Crystal	Space group	System	Method	Remark	Result
amorphous In-Ga-Zn oxide (In:Ga:Zn = 2:1:3)	-	Zn atom (bonded to 4 O at 1.92 to 2.06 Å), defect-free, quenched sample 7	r2SCAN with semicore states	such values missed their lab check; a learned potential made the glass	quadrupole coupling C_Q of ⁶⁷Zn 25.3 MHz
HfZrO4	Pc, monoclinic	defect pair of tungsten replacing hafnium and carbon replacing oxygen, an ordered alloy, in its lowest form at each charge	HSE06	the supercell may bias an open shell's anisotropy; its two charges lie on unlike sites or axes; it may have changed its form; not checked against measurements	transition level above the valence band top at +2% biaxial strain in the (001) plane (0/-1) 4.148 eV
orthorhombic HfO2	Pca2_1, orthorhombic	defect pair of a hydrogen interstitial defect and titanium replacing hafnium, in its lowest form at each charge	r2SCAN	the supercell may bias an open shell's anisotropy; not checked against measurements	slope of the formation energy with tensile biaxial strain in the (001) plane (charge -2, Fermi level at the valence band top) -11 meV/%; slope of the formation energy with tensile strain under uniaxial stress along [100] (charge -2, Fermi level at the valence band top) 55 meV/%
amorphous Ga-Zn oxide (Ga:Zn = 1:1)	-	Ga atom (neighbours O at 1.85, 1.92 and 1.96 Å; H at 1.54 Å; nearest metal Ga at 2.91 Å; 1.54 Å from the defect) at interstitial H (charge -1; as H on metal; nearest metals Ga at 1.5 Å, Zn at 2.8 Å, Zn at 2.9 Å, Ga at 3.1 Å and Ga at 3.2 Å)	HSE06 on r2SCAN geometries	such values missed their lab check; a learned potential made the glass; usually not the lowest form at this charge	quadrupole coupling C_Q of ⁷¹Ga -39.2 MHz; field-gradient asymmetry η 0.35
fluorinated wurtzite ZnO(10-10) with 11.9 F per nm²	-	surface Zn atom (bonded to O and 2 F, and to F of the adsorbate; 1.2 Å below the adsorbate-free surface's top heavy atom) beside intact adsorbed MoF6, coverage 0.75 per nm²	r2SCAN+rVV10	the surface is metastable, as it has a lower form; partly dissociated, with a bond stretched by over 18%; at best metastable, as a reacted form is lower; a bond of the surface opens	bond length Zn-O 1.89 Å; shortest bond length Zn-F 1.89 Å; longest bond length Zn-F 2.01 Å; bond length Zn-F (to the adsorbate) 2.15 Å
gas-phase formation of WH2Br3 and HBr from WHBr4 and H2 by protonolysis	-	-	transition-state theory with Eckart tunneling on r2SCAN-D4//ωB97X-D3(BJ) (ωB97X-V for some structures)	the same calculation in ωB97M-V missed its lab check on rates; strong spin-orbit coupling is left out	log10 of the rate constant in cm³ molecule⁻¹ s⁻¹ (100 °C, high-pressure limit) -23.3; log10 of the rate constant in cm³ molecule⁻¹ s⁻¹ (200 °C, high-pressure limit) -20.8; log10 of the rate constant in cm³ molecule⁻¹ s⁻¹ (300 °C, high-pressure limit) -19.2; log10 of the rate constant in cm³ molecule⁻¹ s⁻¹ (400 °C, high-pressure limit) -18.1
aqueous [Ta(C9H6NO)(OH)4]	-	distorted octahedral, singlet, ligand bound by 1 phenolic O and 1 ring N; ligand, in any protonation state: 8-hydroxyquinolinate	ωB97M-V/SMD//B3LYP-D4 with no outer waters	-	intrinsic atomic orbital charge on Ta 1.97 e; intrinsic atomic orbital charge on the 8-hydroxyquinolinate ligand -0.32 e; mean intrinsic atomic orbital charge per hydroxide ligand -0.41 e; intrinsic atomic orbital charge on the most positive H 0.419 e
gas-phase dissociation Co(CO)(NO)(PMe3) → Co(NO)(PMe3) + CO	-	-	B2GP-PLYP-D3(BJ)//ωB97X-D3(BJ)	not checked against measurements	bond dissociation energy at 0 K 1.64 eV
amorphous ZrO2 film on amorphous Al2O3	-	Al atom (bonded to 4 O at 1.77 to 1.87 Å and 1 Al at 2.80 Å; 1.9 Å from the defect's centre; 3.8 Å into the amorphous Al2O3 from the interface) at an O vacancy (charge 0; 4.2 Å into the amorphous Al2O3 from the interface) in a stack	HSE06 ΔSCF	atoms' shifts narrowly missed their lab check; one small model of the interface; the frozen core made Al's shifts 12% off in test molecules	core-level Al 2p binding-energy shift (relative to the mean line inside the amorphous Al2O3 without the defect) -0.52 eV
V_Al near the Al0.25Ga0.75N/GaN(0001) interface, with the Al0.25Ga0.75N pseudomorphic	-	3.5 Å into the Al0.25Ga0.75N from interface 2, the N face, (000-1), of GaN against Al0.25Ga0.75N, at a site bonded to 4 N, Fermi level at the VBM of GaN, against fcc Al	r2SCAN	one site in one model; the defect moves or rebonds away from this site; not checked against measurements	formation energy (charge +4) 9.59 eV; formation energy (charge +3) 9.10 eV; formation energy (charge +2) 9.41 eV
wet-etch step in which aqueous OH⁻ breaks the Si-O bond of the SiO2 cluster model Si(OSiH3)F2-OSiH3	-	1 further explicit water, etchant at 1 mol/L, associative path	DLPNO-CCSD(T)/CBS//B3LYP-D4 plus ωB97M-V/SMD solvation	this method missed its lab check; with so few waters the barrier may be far off	Gibbs energy barrier at 25 °C (largest rise from the reactants or any minimum reached first) 63.3 kJ/mol; log10 of the Eyring rate per bond in s⁻¹ (25 °C, 1 mol/L of etchant) 1.7
Sb on Hf's site in free-standing monolayer 1T-HfS2	-	-	dielectric-dependent range-separated hybrid r2SCAN	-	highest stable charge 1 e; lowest stable charge -1 e
cluster of 4 tin atoms on the bare (001) face of C54 TiSi2	-	lowest form found, unreacted with the surface	PBEsol	the same calculation in r2SCAN+rVV10 missed its lab check; the program warned about an electronic state; a cluster changed between flat and heaped in this method; the thin slab distorts; the surface is metastable, as it has a lower form	binding energy per atom against free atoms (positive if bound) 4.13 eV
wurtzite GaN with Zn on 16.7% of the cation sites and Hf on 16.7% of the cation sites	-	(0001) film at +2% biaxial strain, one quasi-random Ga32Zn8Hf8N48 cell, uniform polarization reversal through the layered hexagonal structure	r2SCAN+rVV10	-	mean travel of the anions relative to the cations 1.135 Å; effective charge of an anion over its travel -3.06 e
2H-stacked MoS2 (P63/mmc) in which fluorine substitutes for 2.08% of the sulfur atoms (impurity density 7.7×10²⁰ cm⁻³)	-	bulk layered crystal, periodic array of neutral dopants, at the undoped r2SCAN+rVV10 lattice, site symmetry m	r2SCAN+rVV10	not checked against measurements; another form is close in energy, and other methods may prefer it	mean nearest-neighbor distance of F 2.310 Å; shortest nearest-neighbor distance of F 2.154 Å; longest nearest-neighbor distance of F 2.623 Å; displacement of F from the lattice site 0.34 Å; magnetic moment per dopant 1 μB; mean nearest-neighbor distance of the replaced atom in the undoped host 2.405 Å
hydrogen-terminated 4H-SiC(0001) with one Si-H bond per top-layer Si atom	-	etch step (*C)3Si• + CF3I(g) → (*C)3SiI + CF3(g) (the dangling bond taking I from CF3I), 0.98 nm² cell	HSE06-D3(BJ)//r2SCAN+rVV10	this method missed its lab check on barriers; no saddle was found; on the hexagonally stacked one of this polytype's two terraces; semilocal DFT tends to lower or remove radicals' barriers	overall barrier (largest rise from any state to a later one, desorption included) 0.08 eV